When an In atom (neighbours O at 2.06, 2.07, 2.07, 2.09 and 2.43 Å; nearest metal Ga at 2.94 Å; 2.76 Å from the defect) at interstitial H (charge +1; as a hydroxyl; nearest metals In at 2.5 Å, In at 2.6 Å, In at 2.8 Å, In at 2.9 Å and Ga at 3.1 Å) in amorphous In-Ga-Zn oxide (In:Ga:Zn = 2:3:1) is calculated with HSE06 on r2SCAN geometries (remark: such values missed their lab check, which had only other elements; a learned potential made the glass), the C_Q(¹¹⁵In) is 524 MHz and the asymmetry parameter of the nuclear quadrupole interaction is 0.38.
We ran DFT-r2SCAN on an In atom (bonded to 5 O at 2.10 to 2.39 Å) in amorphous oxide with a metal composition of In:Ga:Zn = 3:2:1 (defect-free quenched configuration #8) (remark: such values missed their lab check, which had only other elements; a learned potential made the glass) and found that its C_Q(¹¹⁵In) is 160 MHz and its asymmetry parameter of the nuclear quadrupole interaction is 0.26.
When an In atom (bonded to 6 O at 2.10 to 2.55 Å) in amorphous In-Ga oxide (In:Ga = 1:1) (defect-free, quenched sample 5) is calculated with DFT-r2SCAN (remark: such values missed their lab check, which had only other elements; a learned potential made the glass), the C_Q(¹¹⁵In) is 267 MHz and the asymmetry parameter of the nuclear quadrupole interaction is 0.23.
When an In atom (bonded to 5 O and 1 H; to 5 O without the defect; 1.98 Å from the defect) at an O vacancy with one H 4.1 Å away (charge +1; as H on metal; the missing O was bonded to 4 In; the metals nearest to the vacant site are In at 2.2 Å, In at 2.3 Å, In at 2.5 Å, In at 2.7 Å and Zn at 2.9 Å) in amorphous ternary oxide containing indium and zinc in a mole ratio of 5 to 1 is calculated with HSE06 on r2SCAN geometries (remark: such values missed their lab check, which had only other elements; a learned potential made the glass; the sign means little, as η is near 1), the C_Q(¹¹⁵In) is 240 MHz.
We ran HSE06 on r2SCAN geometries on an In atom (bonded to 5 O; to 6 O without the defect; 2.91 Å from the defect) at an O vacancy (charge 0; the missing O was bonded to 4 In; nearest metals In at 1.7 Å, In at 2.0 Å, In at 2.5 Å, In at 2.9 Å and Zn at 3.7 Å) in amorphous oxide with a metal composition of In:Ga:Zn = 10:1:1 (remark: such values missed their lab check, which had only other elements; a learned potential made the glass; the sign means little, as η is near 1) and found that its C_Q(¹¹⁵In) is -186 MHz.
We ran HSE06 on r2SCAN geometries on an In atom (bonded to 5 O; to 6 O without the defect; 2.41 Å from the defect) at an O vacancy holding one H (charge +1; as H on metal; the missing O was bonded to 3 In and 1 Zn; nearest metals In at 2.3 Å, In at 2.4 Å, In at 2.4 Å, Zn at 2.7 Å and In at 2.9 Å) in amorphous ternary oxide containing indium and zinc in a mole ratio of 2 to 1 (remark: such values missed their lab check, which had only other elements; a learned potential made the glass; the structure isn't a minimum in HSE06; includes a lasting rearrangement of the glass) and found that its C_Q(¹¹⁵In) is -186 MHz.
We ran LAK on r2SCAN geometries on an In atom (bonded to 6 O; 3.48 Å from the defect) at an O vacancy (charge +2; the missing O was bonded to 2 In and 1 Ga; nearest metals In at 2.0 Å, In at 2.1 Å, Ga at 2.4 Å, In at 2.9 Å and Ga at 3.4 Å) in amorphous ternary oxide containing indium and gallium in a mole ratio of 2 to 1 (remark: such values missed their lab check, which had only other elements; a learned potential made the glass; includes a lasting rearrangement of the glass) and found that its C_Q(¹¹⁵In) is -162 MHz.
When an In atom (bonded to 5 O; to 6 O without the defect; 2.50 Å from the defect) at an O vacancy (charge 0; the missing O was bonded to 2 In and 2 Ga; nearest metals Ga at 1.7 Å, In at 2.3 Å, Ga at 2.4 Å, In at 2.5 Å and Ga at 3.5 Å) in amorphous In-Ga oxide (In:Ga = 3:1) is calculated with HSE06 on r2SCAN geometries (remark: such values missed their lab check, which had only other elements; a learned potential made the glass; the structure isn't a minimum in HSE06; it may ionize in a larger cell), the C_Q(¹¹⁵In) is -263 MHz.
We ran LAK on r2SCAN geometries on an In atom (bonded to 5 O; 3.73 Å from the defect) at interstitial H (charge +1; as a hydroxyl; nearest metals Zn at 2.4 Å, Zn at 2.4 Å, Zn at 2.7 Å, In at 2.8 Å and Ga at 2.9 Å) in InGaZnO4 (amorphous, low density, 5.24 g/cm³) (remark: such values missed their lab check, which had only other elements; a learned potential made the glass; includes a lasting rearrangement of the glass; the sign means little, as η is near 1) and found that its C_Q(¹¹⁵In) is 222 MHz.
When an In atom (bonded to 6 O; 2.58 Å from the defect) at interstitial H (charge -1; as a hydroxyl; nearest metals Ga at 2.5 Å, In at 2.6 Å, In at 2.6 Å, Ga at 2.6 Å and In at 3.1 Å) in amorphous oxide with a metal composition of In:Ga:Zn = 3:1:1 is calculated with DFT-r2SCAN (remark: such values missed their lab check, which had only other elements; a learned potential made the glass; metals trap two of the electrons, and in HSE06 such forms are almost never as stable as charge +1), the C_Q(¹¹⁵In) is -211 MHz and the asymmetry parameter of the nuclear quadrupole interaction is 0.24.
We ran HSE06 on r2SCAN geometries on an In atom (bonded to 5 O; 2.54 Å from the defect) at interstitial H (charge +1; as a hydroxyl; nearest metals Zn at 2.4 Å, Zn at 2.4 Å, In at 2.5 Å, In at 2.6 Å and Ga at 2.7 Å) in amorphous In-Ga-Zn oxide (In:Ga:Zn = 2:1:2) (remark: such values missed their lab check, which had only other elements; a learned potential made the glass) and found that its C_Q(¹¹⁵In) is 226 MHz.
When an In atom (bonded to 5 O and 1 H; to 6 O without the defect; 1.89 Å from the defect) at an O vacancy with one H 4.1 Å away (charge -1; as H on metal; the missing O was bonded to 3 In and 1 Ga; the metals nearest to the vacant site are In at 1.6 Å, In at 1.7 Å, In at 2.5 Å, In at 3.3 Å and In at 3.4 Å) in amorphous In-Ga-Zn oxide (In:Ga:Zn = 4:1:1) is calculated with DFT-r2SCAN (remark: such values missed their lab check, which had only other elements; a learned potential made the glass; it may ionize in a larger cell; metals trap two of the electrons, and in HSE06 such forms are almost never as stable as charge +1), the C_Q(¹¹⁵In) is 121 MHz and the asymmetry parameter of the nuclear quadrupole interaction is 0.75.
We ran HSE06 on r2SCAN geometries on an In atom (with a share of the trapped electrons; neighbours O at 2.08, 2.10, 2.13 and 2.30 Å; nearest metal In at 2.94 Å; 3.59 Å from the defect) at interstitial H (charge -1; as a hydroxyl; nearest metals Zn at 2.3 Å, Zn at 2.4 Å, In at 2.5 Å, Zn at 2.7 Å and Ga at 2.8 Å) in amorphous In-Ga-Zn oxide (In:Ga:Zn = 5:1:3) (remark: such values missed their lab check, which had only other elements; a learned potential made the glass; the structure isn't a minimum in HSE06; it may ionize in a larger cell; metals trap two of the electrons, and in HSE06 such forms are almost never as stable as charge +1; includes a lasting rearrangement of the glass; the sign means little, as η is near 1) and found that its C_Q(¹¹⁵In) is -77 MHz and its asymmetry parameter of the nuclear quadrupole interaction is 0.96.
When an In atom (with a share of the trapped electrons; neighbours O at 2.08, 2.12, 2.18, 2.54 and 2.60 Å; nearest metal Ga at 3.01 Å; 1.94 Å from the defect) at an O vacancy (charge 0; the missing O was bonded to 1 In and 2 Ga; nearest metals Ga at 1.3 Å, In at 1.9 Å, Ga at 2.0 Å, Zn at 3.3 Å and Ga at 3.4 Å) in amorphous oxide with a metal composition of In:Ga:Zn = 1:4:1 is calculated with DFT-r2SCAN (remark: such values missed their lab check, which had only other elements; a learned potential made the glass), the C_Q(¹¹⁵In) is -158 MHz and the asymmetry parameter of the nuclear quadrupole interaction is 0.85.